{"compound": "PdGeS3", "space_group": "C2/m", "system": "electrons", "method": "r2SCAN with spin–orbit coupling", "Seebeck coefficient (1e+18 cm⁻³ doping, 600 K) [uV/K]": -616, "Seebeck coefficient (1e+19 cm⁻³ doping, 600 K) [uV/K]": -419, "Seebeck coefficient (1e+20 cm⁻³ doping, 600 K) [uV/K]": -233, "Seebeck coefficient (1e+21 cm⁻³ doping, 600 K) [uV/K]": -103}